DFT results

Formula & Space group & System & Method & Remark & Result \\
\hline
Se2F & C2/m & - & SevenNet-l3i5+D3(BJ) (machine-learned potential) & - & lowest ω_opt(Γ) (< 0 if imaginary) 28.52 cm⁻¹ \\
C16H6Cl2N4 & P21/c & at 1 GPa & HSE06+D3(BJ) & without LO-TO splitting & highest phonon wavenumber at q = 0 (without LO–TO splitting) 3242 cm⁻¹ \\
Fe3Pt12Al & P4/mmm & under biaxial strain of +2.25% in the (001) plane & HISS & - & magnetic moment 0.5 μB per atom \\
LiCu4S4 & P-3m1 & - & PET-OMat-S (machine-learned potential) & - & B0 52 GPa \\
Al5As4Sb & I-4 & +1.5% [001] uniaxial strain & vdW-DF2 & - & volume per atom 26 Å3/atom \\
antifluorite lithium selenide & - & - & PBEsol & - & Hill-averaged Poisson ratio 0.195; polycrystalline longitudinal elastic wave velocity vl 4.924 km s⁻¹; polycrystalline transverse sound velocity 3.031 km s⁻¹; Debye temperature from elastic wave velocities 383.4 K \\
C8O4Te2 & Pca2_1 & - & TASK & - & electron effective mass m* 2.60 m_e \\
BS & P63/mmc & - & rev-vdW-DF2 & - & E_form 0.8 eV atom⁻¹ \\